{"formula": "amorphous indium-gallium oxide (2:1 In:Ga)", "case": "In atom (with a share of the trapped electrons; neighbours O at 2.17, 2.23, 2.31 and 2.34 Å; nearest metal Ga at 2.76 Å; 1.94 Å from the defect) at an O vacancy holding one H (charge -1; as H on metal; the missing O was bonded to 1 In and 2 Ga; nearest metals Ga at 1.7 Å, Ga at 1.9 Å, In at 1.9 Å, In at 3.2 Å and In at 3.3 Å)", "xc": "LAK ΔSCF on r2SCAN geometries", "remark": "not checked against measurements; a learned potential made the glass; it may ionize in a larger cell; metals trap two of the electrons, and in HSE06 such forms are almost never as stable as charge +1; without the cell's charged background, about 0.2 eV higher per unit of positive charge", "core-level In 3d binding-energy shift (relative to its element's mean in the defect-free film) [eV]": -0.18}
{"formula": "In-Ga-Zn oxide (amorphous, 10:1:1 metal atomic ratio)", "case": "In atom (neighbours O at 2.07, 2.12, 2.15 and 2.16 Å; H at 1.89 Å; nearest metal In at 3.30 Å; 1.9 Å from the defect) at an O vacancy holding one H (charge -1; as H on metal; the missing O was bonded to 3 In and 1 Ga; nearest metals In at 1.8 Å, Ga at 1.9 Å, In at 2.4 Å, In at 2.8 Å and In at 3.4 Å)", "xc": "LAK ΔSCF on r2SCAN geometries", "remark": "not checked against measurements; a learned potential made the glass; it may ionize in a larger cell; metals trap two of the electrons, and in HSE06 such forms are almost never as stable as charge +1; without the cell's charged background, about 0.2 eV higher per unit of positive charge", "core-level In 3d binding-energy shift (relative to its element's mean in the defect-free film) [eV]": -0.22}